We ran spin-polarized r²SCAN+rVV10 on geometries relaxed without spin on a wurtzite Al0.67Sc0.33N(0001) film sandwiched between two Pt(111) electrodes under short-circuit boundary conditions (8 cation planes thick, ordered alloy with zigzag chains of the rarer cation, fcc Pt strained to fit the film, abrupt single-domain model, polarized from bottom to top, with one N moved from the film's outermost layer into the electrode at the top interface, one per 55 Å², neutral cell) (remark: not checked against measurements) and found that its energy change on moving that nitrogen atom into the electrode is 3.11 eV.
We ran RPBE on r²SCAN+rVV10 geometries on a shorted capacitor of wurtzite Al0.67Sc0.33N (0001) between Ti-ended TiN(111) electrodes (8 cation planes thick, ordered alloy with zigzag chains of the rarer cation, rock-salt TiN strained to fit the film, abrupt single-domain model, polarized from bottom to top, with one N moved from the film's outermost layer into the electrode at the bottom interface, one per 55 Å², neutral cell) (remark: not checked against measurements; the electrode is strained by up to 5.6%) and found that its energy change on moving that nitrogen atom into the electrode is 7.87 eV.